According to RPBE//rev-vdW-DF2, H2* → 2 H* on NH-precovered Mo(110) (12.5 NH/nm²) (1.12 nm² of surface per periodic cell) (remark: it binds differently on the clean surface) has a ΔE_TS relative to the clean surface (gas-phase reference for both) of 0.39 eV.
According to optB88-vdW//rev-vdW-DF2, the reaction CH3OH* + F* → CH3O* + HF* on Ir(211) precovered with 12.8 F per nm² (1.09 nm² of surface per periodic cell) (remark: the same calculation in rev-vdW-DF2 missed its lab check on clean surfaces' barriers; the layer rearranges into a higher form than its reference, and a lower one may exist; it binds differently on the clean surface; the clean surface's value is doubtful; the top lies below the separated reactants or products) has a ΔE_TS relative to the clean surface (gas-phase reference for both) of 0.48 eV.
According to RPBE//rev-vdW-DF2, the reaction HCOOH* → HCO* + OH* on Rh(111) precovered with 1.9 (MeCp) per nm² (1.57 nm² of surface per periodic cell) (remark: the clean surface's cell may differ in width) has a ΔE_TS relative to the clean surface (gas-phase reference for both) of 0.04 eV.
At the optB88-vdW//rev-vdW-DF2 level, the reaction Ru(Me-amd)2(CO)2* → Ru(CH3NC(CH3)NCH2)(Me-amd)(CO)2* + H* on Ru(0001) precovered with 13.2 Al per nm² (1.59 nm² cell, Me-amd: N,N'-dimethylacetamidinate) (remark: the same calculation in rev-vdW-DF2 missed its lab check on clean surfaces' barriers; the barrier may be too high, as the path starts above the reactants' lowest state; the surface itself rearranges; the layer rearranges into a higher form than its reference, and a lower one may exist; the search may have missed a lower arrangement of the layer; the clean surface was searched harder than the layer; it binds differently on the clean surface) shows a ΔE_TS relative to the clean surface (gas-phase reference for both) of 4.27 eV.